{"compound": "reaction Si2H6* → 2 SiH3* on Ni/Si-terminated NiSi(111) precovered with 6.9 Cl per nm²", "system": "1.16 nm² cell", "method": "rev-vdW-DF2", "remark": "this method missed its lab check on clean surfaces' barriers; the surface itself rearranges; the layer rearranges into a higher form than its reference, and a lower one may exist; only an estimate, as no saddle converged", "activation barrier from the adsorbed reactant [eV]": 1.27, "reverse activation barrier from the separately adsorbed products [eV]": 1.83, "energy of the transition state relative to the gas-phase reactant [eV]": 0.79}
{"compound": "AlHCl* dissociating to AlH* + Cl* on Al/Cu-terminated θ-CuAl2(101)", "method": "harmonic transition-state theory on optB88-vdW//rev-vdW-DF2", "remark": "the same calculation in rev-vdW-DF2 missed its lab check on barriers", "log10 of the forward rate constant in s⁻¹ (200 °C)": 8.1, "log10 of the forward rate constant in s⁻¹ (300 °C)": 8.9, "log10 of the forward rate constant in s⁻¹ (400 °C)": 9.4, "log10 of the backward rate constant in s⁻¹ (300 °C, per site at unit coverages)": 10.2}